Computed values

When In$_{2}$Au$_{2}$Ag$_{3}$ (No. 12) is calculated with r2SCAN meta-GGA (remark: metallic, and in good metals electrons carry most of the heat), the bulk-to-shear modulus ratio is 4.91, the P-wave velocity V$_{P}$ is 3.16 km/s, the transverse elastic wave velocity v$_{t}$ is 1.26 km/s, the Debye-averaged speed of sound is 1.43 km/s, the Debye characteristic temperature is 160 K and the minimum phonon thermal conductivity is 0.45 W m⁻¹ K⁻¹.
When NiMg$_{2}$Sr (No. 63) is calculated with r2SCAN meta-GGA (remark: metallic, and in good metals electrons carry most of the heat), the bulk-to-shear modulus ratio is 1.95, the P-wave velocity V$_{P}$ is 4.26 km/s, the transverse elastic wave velocity v$_{t}$ is 2.35 km/s, the Debye-averaged speed of sound is 2.62 km/s, the Debye characteristic temperature is 269 K and the minimum phonon thermal conductivity is 0.60 W m⁻¹ K⁻¹.
When Ru$_{2}$LuBa$_{3}$O$_{9}$ (No. 194) is calculated with r2SCAN meta-GGA, the bulk-to-shear modulus ratio is 2.15, the P-wave velocity V$_{P}$ is 5.49 km/s, the transverse elastic wave velocity v$_{t}$ is 2.94 km/s, the Debye-averaged speed of sound is 3.29 km/s, the Debye characteristic temperature is 403 K and the minimum phonon thermal conductivity is 1.1 W m⁻¹ K⁻¹.
When IrPTe (No. 61) is calculated with r2SCAN meta-GGA, the bulk-to-shear modulus ratio is 1.56, the P-wave velocity V$_{P}$ is 5.34 km/s, the transverse elastic wave velocity v$_{t}$ is 3.14 km/s, the Debye-averaged speed of sound is 3.48 km/s, the Debye characteristic temperature is 389 K and the minimum phonon thermal conductivity is 0.91 W m⁻¹ K⁻¹.